| Formula | Symmetry | Case | Theory | Calculated E_gap [eV] |
|---|---|---|---|---|
| monoclinic CoCrGe2 | P2_1, No. 4 | ε = -3% along [001], all other strain components zero | vdW-DF2 | 0.00 |